First-principles data

Ag$_{44}$O$_{15}$ (P$\bar{4}$2m, No. 111) (wavelength: 555, thickness: 200) was studied in r2SCAN, from the optical spectrum, where its conduction-electron plasma energy equals 2.35 eV.
TaRbB$_6$O$_{12}$ (R$\bar{3}$c, No. 167) was studied in DFT-r2SCAN, where its electronic dielectric permittivity ε$_{el}$ (r2SCAN meta-GGA) equals 2.88.
Within DFT-r2SCAN, YAlAc2O6 (Fm-3m) is found to have a mass per unit volume of 8.19 g/cm³, an energy relative to competing phases of 102 meV per atom and an E$_{coh}$ of 6.75 eV per atom.
Within DFT-HSE06, Nb$_2$BiKO$_7$ (P1, No. 1) (remark: without LO-TO splitting) is found to have an ω$_{max}$(Γ) of 984 cm⁻¹.
Within r2SCAN+rVV10, InBiTe (R$\bar{3}$m, No. 166) is found to have a volume of 36.8 Å³/atom.
Within DFT-HSE06, Li2SrNF (Cmcm) is found to have a computed min. direct gap of 2.08 eV.
Na$_3$PS$_4$ (Pmn2$_1$, No. 31) was studied in DD-RSH-CAM, where its computed excess of the smallest direct bandgap over the fundamental bandgap at the DD-RSH-CAM level equals 0.00 eV.
Within DFT-r2SCAN, Mo2TcAl2Si4 (C222) is found to have a wavenumber of the softest optical phonon of 164 cm⁻¹, a maximum zone-center phonon frequency without the nonanalytic correction of 449 cm⁻¹ and an RMS phonon frequency of 297 cm⁻¹.